r2SCAN predicts that Zn3PtLa2 (Pmm2) has an electrons per atom (filled shells, Zn 3d) of 9.9 and a band centre from the Fermi level (filled shells, Zn 3d) of -7.38 eV.
r2SCAN predicts that YIn2F4 (I4/mmm) has an electrons per atom (filled shells, Y 4d) of 0.9, a band centre from the Fermi level (filled shells, Y 4d) of -6.57 eV, an electrons per atom (filled shells, In 5s) of 1.3, a band centre from the Fermi level (filled shells, In 5s) of -4.83 eV, an electrons per atom (filled shells, In 5p) of 1.3 and a band centre from the Fermi level (filled shells, In 5p) of -3.25 eV.
r2SCAN gives TlY(SO4)2 (P-3m1) an electrons per atom (filled shells, S 3p) of 1.2, a band centre from the valence band top (filled shells, S 3p) of -5.94 eV, an electrons per atom (filled shells, O 2p) of 4.9 and a band centre from the valence band top (filled shells, O 2p) of -2.59 eV.
r2SCAN predicts that CoBiSe (Pmn21) has an electrons per atom (filled shells, Bi 6s) of 1.8, a band centre from the Fermi level (filled shells, Bi 6s) of -11.31 eV, an electrons per atom (filled shells, Bi 6p) of 3.1, a band centre from the Fermi level (filled shells, Bi 6p) of -3.49 eV, an electrons per atom (filled shells, Co 3d) of 7.9 and a band centre from the Fermi level (filled shells, Co 3d) of -1.83 eV.
r2SCAN predicts that RuCr3N (Pm-3m) has an electrons per atom (filled shells, Cr 3d) of 4.8, a band centre from the Fermi level (filled shells, Cr 3d) of -2.44 eV, an electrons per atom (filled shells, Ru 4d) of 7.4, a band centre from the Fermi level (filled shells, Ru 4d) of -2.20 eV, an electrons per atom (filled shells, N 2p) of 4.2 and a band centre from the Fermi level (filled shells, N 2p) of -6.36 eV.
r2SCAN+rVV10 gives Y6GeSe4 (Cmcm) an electrons per atom (filled shells, Se 4p) of 4.6 and a band centre from the Fermi level (filled shells, Se 4p) of -4.99 eV.
r2SCAN predicts that V4CrGa (C2/m) has an electrons per atom (filled shells, Ga 4p) of 2.8 and a band centre from the Fermi level (filled shells, Ga 4p) of -3.10 eV.
r2SCAN+U predicts that Cu2Cs2Si8O19 (P21/m) has an electrons per atom (filled shells, O 2p) of 5.2 and a band centre from the valence band top (filled shells, O 2p) of -3.32 eV.
r2SCAN+rVV10 predicts that C12H14O3 (P-1) has an electrons per atom (filled shells, C 2p) of 2.8, a band centre from the valence band top (filled shells, C 2p) of -4.26 eV, an electrons per atom (filled shells, H 1s) of 0.7, a band centre from the valence band top (filled shells, H 1s) of -5.26 eV, an electrons per atom (filled shells, O 2p) of 4.5 and a band centre from the valence band top (filled shells, O 2p) of -3.63 eV.
r2SCAN+rVV10 predicts that K3Sb2Cl9 (P-3m1) has an electrons per atom (filled shells, K 3p) of 6.0, a band centre from the valence band top (filled shells, K 3p) of -13.88 eV, an electrons per atom (filled shells, Sb 5s) of 1.9, a band centre from the valence band top (filled shells, Sb 5s) of -7.83 eV, an electrons per atom (filled shells, Sb 5p) of 2.0 and an electrons per atom (filled shells, Cl 3p) of 5.5.
r2SCAN gives RhVNbTa (P4mm) an electrons per atom (filled shells, Rh 4d) of 8.2 and a band centre from the Fermi level (filled shells, Rh 4d) of -3.61 eV.
r2SCAN+rVV10 gives Ca3PI3 (I4132) an electrons per atom (filled shells, P 3p) of 5.0, a band centre from the valence band top (filled shells, P 3p) of -0.40 eV, an electrons per atom (filled shells, I 5p) of 5.7 and a band centre from the valence band top (filled shells, I 5p) of -2.50 eV.
r2SCAN+rVV10 gives C18H16CoN6O2S2 (P-1) an electrons per atom (filled shells, N 2p) of 3.3, a band centre from the valence band top (filled shells, N 2p) of -4.95 eV, an electrons per atom (filled shells, H 1s) of 0.6, a band centre from the valence band top (filled shells, H 1s) of -6.46 eV, an electrons per atom (filled shells, S 3p) of 4.3 and a band centre from the valence band top (filled shells, S 3p) of -2.29 eV.
r2SCAN predicts that Pt4RhSc5 (P4/mmm) has an electrons per atom (filled shells, Sc 3d) of 1.8, a band centre from the Fermi level (filled shells, Sc 3d) of -3.04 eV, an electrons per atom (filled shells, Rh 4d) of 8.4, a band centre from the Fermi level (filled shells, Rh 4d) of -2.91 eV, an electrons per atom (filled shells, Pt 5d) of 9.0 and a band centre from the Fermi level (filled shells, Pt 5d) of -3.85 eV.
r2SCAN predicts that TiRhSi2 (Pnma) has an electrons per atom (filled shells, Ti 3d) of 3.0, a band centre from the Fermi level (filled shells, Ti 3d) of -2.34 eV, an electrons per atom (filled shells, Rh 4d) of 8.4, a band centre from the Fermi level (filled shells, Rh 4d) of -4.13 eV, an electrons per atom (filled shells, Si 3p) of 2.8 and a band centre from the Fermi level (filled shells, Si 3p) of -4.89 eV.
r2SCAN gives Ga2Rh2SrB (P4/mmm) an electrons per atom (filled shells, B 2p) of 2.3 and a band centre from the Fermi level (filled shells, B 2p) of -4.43 eV.
r2SCAN gives IrRhAgO6 (P-31c) an electrons per atom (filled shells, Ag 4d) of 9.5, a band centre from the Fermi level (filled shells, Ag 4d) of -2.89 eV, an electrons per atom (filled shells, Rh 4d) of 6.9, a band centre from the Fermi level (filled shells, Rh 4d) of -3.63 eV, an electrons per atom (filled shells, Ir 5d) of 6.2 and a band centre from the Fermi level (filled shells, Ir 5d) of -4.88 eV.
r2SCAN+rVV10 gives HgTl2Cs2Se4 (P-1) an electrons per atom (filled shells, Cs 5p) of 5.9, a band centre from the valence band top (filled shells, Cs 5p) of -8.44 eV, an electrons per atom (filled shells, Tl 6s) of 1.8, a band centre from the valence band top (filled shells, Tl 6s) of -4.68 eV, an electrons per atom (filled shells, Tl 6p) of 1.2 and an electrons per atom (filled shells, Hg 5d) of 9.9.
r2SCAN gives V2MoRu3 (P4/mmm) an electrons per atom (filled shells, V 3d) of 3.8, a band centre from the Fermi level (filled shells, V 3d) of -3.03 eV, an electrons per atom (filled shells, Mo 4d) of 5.2, a band centre from the Fermi level (filled shells, Mo 4d) of -2.74 eV, an electrons per atom (filled shells, Ru 4d) of 7.3 and a band centre from the Fermi level (filled shells, Ru 4d) of -3.46 eV.
r2SCAN gives Cu5IrY6 (Cmmm) an electrons per atom (filled shells, Y 4d) of 2.2, a band centre from the Fermi level (filled shells, Y 4d) of -2.13 eV, an electrons per atom (filled shells, Ir 5d) of 8.1, a band centre from the Fermi level (filled shells, Ir 5d) of -2.60 eV, an electrons per atom (filled shells, Cu 3d) of 9.7 and a band centre from the Fermi level (filled shells, Cu 3d) of -3.12 eV.
r2SCAN gives IrMnYSi2 (I-4m2) an electrons per atom (filled shells, Y 4d) of 2.2, a band centre from the Fermi level (filled shells, Y 4d) of -2.97 eV, an electrons per atom (filled shells, Mn 3d) of 5.7, a band centre from the Fermi level (filled shells, Mn 3d) of -3.03 eV, an electrons per atom (filled shells, Ir 5d) of 8.1 and a band centre from the Fermi level (filled shells, Ir 5d) of -3.62 eV.
r2SCAN gives NiRuGe (Cm) an electrons per atom (filled shells, Ni 3d) of 8.9, a band centre from the Fermi level (filled shells, Ni 3d) of -1.99 eV, an electrons per atom (filled shells, Ru 4d) of 7.5, a band centre from the Fermi level (filled shells, Ru 4d) of -2.70 eV, an electrons per atom (filled shells, Ge 4s) of 1.3 and a band centre from the Fermi level (filled shells, Ge 4s) of -9.85 eV.
r2SCAN gives Sr3Ag2 (R-3) an electrons per atom (filled shells, Ag 4d) of 9.9 and a band centre from the Fermi level (filled shells, Ag 4d) of -5.01 eV.
r2SCAN predicts that GaIr2Ca2Ge3 (Cm) has an electrons per atom (filled shells, Ir 5d) of 8.2, a band centre from the Fermi level (filled shells, Ir 5d) of -2.98 eV, an electrons per atom (filled shells, Ga 4s) of 1.3, a band centre from the Fermi level (filled shells, Ga 4s) of -6.53 eV, an electrons per atom (filled shells, Ga 4p) of 2.4 and a band centre from the Fermi level (filled shells, Ga 4p) of -3.18 eV.